Calculated properties

Crystal & Space group & Case & Method & Remark & Result \\
\hline
BF3 adsorbed on a free monolayer of WS2 & - & coverage 0.72 per nm², intact & ωB97M-V//r2SCAN+rVV10 & not checked against measurements & adsorption energy (negative if bound) -0.26 eV \\
wurtzite AlN & P63mc & S on N's site next to Zr on Al's site, charge 0, spin 1, about C3v symmetry, nucleus: N with 4 Al at 1.92 to 1.96 Å and 1 Zr at 2.46 Å, 2.46 Å from the atom with the most spin & PBEsol on HSE06 geometries & - & isotropic ¹⁴N hyperfine coupling a -1.22 MHz; axial ¹⁴N hyperfine coupling b (A∥ = a + 2b) -0.61 MHz; quadrupole coupling eQVzz/h of ¹⁴N 0.41 MHz; net spin on the atom (in its Voronoi cell) 0.072 electrons \\
clean C54 TiSi2(001) surface & - & surface Ti atom (bonded to 6 Si, and to N, O and C of the adsorbate; level with the adsorbate-free surface's top heavy atom) beside reacted Co(CO)3(NO) (split into C3CoO3 (on Si and Ti), N (on Si and Ti) and O (on Si and Ti)), θ = 0.64 nm⁻² & RPBE ΔSCF on r2SCAN+rVV10 geometries & its lab check passed, but had no case like this; the thin slab distorts; the surface is metastable, as it has a lower form; other products may be lower & core-level Ti 2p3/2 binding-energy shift (relative to the substrate's own line) 0.68 eV \\
F at the coincidence interface of Cu(111) with C-terminated 3C-SiC(-1-1-1) & - & substituting for Cu 1.5 Å from the interface plane, one solute atom per 0.72 nm², matched at 13:9 surface cells, rotated by 13.9°, SiC strained by -1.4% and -1.4% & r2SCAN & not checked against measurements; an idealized interface, with no sites tried inside the SiC & segregation energy from a substitutional site in bulk Cu (negative if bound) -0.24 eV \\
Si3H8 adsorbed on silicon-terminated RhSi(011) with the MnP structure (lattice axes b < a < c) and a precoverage of 7.6 Cl per nm² & - & cell cross-section 1.58 nm^2 & rev-vdW-DF2 & this method missed its lab check on clean surfaces; an adsorbed state may be short-lived; it may split as it lands; it binds differently on the clean surface & change in adsorption energy from the clean surface (positive if weaker) 0.74 eV \\
nickel & No. 225 & Ti–vacancy pair moving on the Ni sublattice, path: the lowest for long-range travel & PBEsol & the same calculation in RPBE missed its lab check & migration volume (positive if pressure raises the barrier) 1.8 Å³; slope of the migration barrier with tensile biaxial strain in the (111) plane (minimum over orientations) -43 meV/%; slope of the migration barrier with tensile biaxial strain in the (111) plane (maximum over orientations) -29 meV/%; slope of the migration barrier with tensile strain under uniaxial stress along [100] (minimum over orientations) -91 meV/%; slope of the migration barrier with tensile strain under uniaxial stress along [100] (maximum over orientations) 51 meV/% \\
amorphous Ga-Zn oxide (Ga:Zn = 5:1) & - & O atom (bonded to 2 Ga and 1 Zn; 3.22 Å from the defect) at interstitial H (charge -1; as a hydroxyl; nearest metals Ga at 2.5 Å, Ga at 2.8 Å, Ga at 2.8 Å, Ga at 2.8 Å and Zn at 3.2 Å) & r2SCAN & such values missed their lab check; a learned potential made the glass; metals trap two of the electrons & quadrupole coupling C_Q of ¹⁷O 4.35 MHz; field-gradient asymmetry η 0.62 \\
aqueous Si–Si hydrolysis of the silicon model cluster Si(OH)3–SiH2F & - & extra explicit H2O: 3, medium: pure water, mechanism: associative & DLPNO-CCSD(T)/CBS//B3LYP-D4 plus ωB97M-V/SMD solvation & this method missed its lab check & Gibbs energy of the reactant complex relative to the separated reactants (25 °C) 14.6 kJ/mol; Gibbs energy of the first transition state relative to the separated reactants (Si-O forms, 25 °C) 52.4 kJ/mol; Gibbs energy of the first intermediate relative to the separated reactants (adduct, 25 °C) 50.4 kJ/mol; Gibbs energy of the second transition state relative to the separated reactants (Si-Si breaks and H transfer, 25 °C) 114.2 kJ/mol; Gibbs energy of the second intermediate relative to the separated reactants (with the bond broken and a new group on the center, 25 °C) 79.9 kJ/mol; Gibbs energy of the third transition state relative to the separated reactants (3 H transfers, 25 °C) 81.1 kJ/mol \\
reaction Co(iPr-amd)2* → Co(iPr-amd)* + iPr-amd* on Si-terminated CoSi2(111) precovered with 6.1 H per nm² & - & 1.49 nm² cell, iPr-amd: N,N'-diisopropylacetamidinate & r2SCAN+rVV10//rev-vdW-DF2 & the same calculation in rev-vdW-DF2 missed its lab check on clean surfaces' barriers; the barrier may be far too high, as the path may not begin at the reactant's lowest pose; a lower path may have been missed; any barrier to entering the layer is left out; may be bound too weakly, as this method favours another spin & energy of the transition state relative to the gas-phase reactant -1.06 eV \\
hydroxylated α-quartz SiO2(10-10) with 7.6 vicinal Si–OH per nm² & - & band of the Si-O stretch of OH bonded to Si (mixed with the motion of the slab's own bonds; the highest in wavenumber of 3 such; one mode per cell) at the reacting site after the step O-H* + HfCl4 → O-HfCl3* + HCl, supercell cross-section 1.3 nm² & r2SCAN+rVV10 & not checked against measurements; the product may have lower forms & infrared intensity (per cell, field normal to the surface) 89 km/mol \\
amorphous indium gallium oxide with an atomic In:Ga ratio of 3:1 & - & In atom (bonded to 6 O; 3.49 Å from the defect) at interstitial H (charge +1; as a hydroxyl; nearest metals In at 2.5 Å, In at 2.7 Å, In at 2.9 Å, In at 3.2 Å and In at 3.3 Å) & LAK on r2SCAN geometries & such values missed their lab check, which had only other elements; a learned potential made the glass & quadrupole coupling C_Q of ¹¹⁵In 187 MHz \\
amorphous indium gallium oxide with an atomic In:Ga ratio of 1:1 & - & In atom (with a share of the trapped electrons; neighbours O at 2.09, 2.22, 2.24 and 2.27 Å; nearest metal Ga at 2.66 Å; 2.82 Å from the defect) at an O vacancy holding one H (charge -1; as H on metal; the missing O was bonded to 1 In and 2 Ga; nearest metals Ga at 2.0 Å, Ga at 2.2 Å, In at 2.3 Å, In at 2.8 Å and In at 3.5 Å) & LAK on r2SCAN geometries & such values missed their lab check, which had only other elements; a learned potential made the glass; metals trap two of the electrons, and in HSE06 such forms are almost never as stable as charge +1; includes a lasting rearrangement of the glass & quadrupole coupling C_Q of ¹¹⁵In -219 MHz; field-gradient asymmetry η 0.27 \\
amorphous indium gallium oxide with an atomic In:Ga ratio of 1:5 & - & In atom (bonded to 6 O; 2.83 Å from the defect) at interstitial H (charge -1; as H on metal; nearest metals Ga at 1.5 Å, Ga at 2.6 Å, Ga at 2.7 Å, In at 2.8 Å and Ga at 3.1 Å) & LAK on r2SCAN geometries & such values missed their lab check, which had only other elements; a learned potential made the glass; usually not the lowest form at this charge; includes a lasting rearrangement of the glass & quadrupole coupling C_Q of ¹¹⁵In -146 MHz \\
the gas-phase ligand exchange Ti(CH3)3Br + Al(CH3)3 → Ti(CH3)4 + Al(CH3)2Br & - & - & r2SCAN-D4//ωB97X-D3(BJ) & not checked against measurements & reaction enthalpy at 298 K 32.6 kJ/mol \\
4H-silicon carbide & - & O–Sc complex (OC–ScSi), 4H polytype, charge 0, spin 1/2, on the hexagonal site of C and the quasi-cubic site of Si, about C1 symmetry, nucleus: Sc with 1 O at 2.05 Å and 3 C at 2.11 to 2.15 Å, part of the defect, 3.05 Å from the atom with the most spin & DD-PBE0 on HSE06 geometries & - & net spin on the atom (in its Voronoi cell) 0.096 electrons \\
[Fe(C6H6O7)(H2O)3](aq) & - & octahedral, quintet, ligand bound by 1 alcohol OH and 2 carboxyl O, protonated at carboxyl O and coordinated alcohol O; ligand, in any protonation state: citrate & B3LYP-D4/C-PCM with no outer waters & - & highest harmonic wavenumber 3834 cm-1 \\
ruthenium monosilicide & No. 221 & Zn replacing Si (ZnSi) & RPBE on r2SCAN geometries & not checked against measurements; may not be converged with the cell's size & solution energy (against bulk Zn and bulk Si) 0.33 eV \\
ferroelectric orthorhombic hafnium oxide & - & F–Sc complex (FO–ScHf), ground-state configuration in each charge state & HSE06 & not checked against measurements & relaxation volume (charge 0) 0.4 Å³; slope of the formation energy with tensile biaxial strain in the (001) plane (charge 0) 6 meV/%; slope of the formation energy with tensile strain under uniaxial stress along [100] (charge 0) 3 meV/% \\
zinc-blende GaAs & F-43m & Ga on As's site next to Zn on Ga's site, charge 0, spin 1/2, about Cs symmetry, nucleus: As with 4 Ga at 2.46 to 2.48 Å, 3.77 Å from the atom with the most spin, mean of 2 alike & DD-PBE0 on HSE06 geometries & probably depends on the cell's size & quadrupole coupling eQVzz/h of ⁷⁵As 21.5 MHz; net spin on the atom (in its Voronoi cell) 0.028 electrons \\
β-silicon nitride & No. 176 & Al–vacancy complex (AlSi–VN), charge -1, Cs symmetry, local vibrational mode: the highest of 2, mostly of atoms other than the defect's Al, in a phonon gap & r2SCAN & - & share of the mode's kinetic energy (on an N 1.88 Å from the defect's Al, the higher in share of 2 such) 0.34; share of the mode's kinetic energy (on an N 1.90 Å from the defect's Al) 0.22; share of the mode's kinetic energy (on a nearby Si, the higher in share of 2 such) 0.07; share of the mode's kinetic energy (on a nearby Si, the lower in share of 2 such) 0.07; share of the mode's kinetic energy (on the defect's Al) 0.03; share of the mode's kinetic energy (on an N 1.88 Å from the defect's Al, the lower in share of 2 such) 0.02 \\
amorphous HfSiO4 & - & reaction Si-O + H2S → Si-SH + H-O of one molecule with one Si-O bond, at one 1.61 Å bond picked for a low transition state and for a low product, with the attacked Si bonded to 4 O, and the leaving O to 1 Si and 1 Hf at an angle of 137° to the bond & r2SCAN+rVV10 & this method missed its lab check on reaction energies; a learned potential made the glass; other bonds change too; the search is unsure in glasses with a metal; the attacked bond doesn't fully break & reaction energy (from the free gas and the empty glass, negative if favourable) -0.19 eV \\
surface-hydroxylated bixbyite-structured In2O3(111) bearing 3.4 bridge-bonded OH per nm² & - & adsorbed product of the step OH* + HCOOH → O2CH* + H2O, θ = 0.56 nm⁻² & r2SCAN on r2SCAN+rVV10 geometries & the product may have lower forms & shift of the vacuum level by the adsorbate (relative to the adsorbate-free surface) 0.17 eV \\
H-covered Ge(110) & - & reaction GeH3(g) + H* → GeH4(g) (abstraction by a radical) at a surface Ge atom, 1.36 nm² cell & r2SCAN+rVV10 & - & zero-point correction to the reaction energy (from the separated reactants to the separated products) 0.06 eV \\
an N dangling bond (backed by two Si) with added H near the interface of Si3N4 on Si(001) & - & 0.1 Å into the amorphous Si3N4 from interface 2 & HSE06 & one site in one model & net spin moment (charge state 0) 0.00 μB \\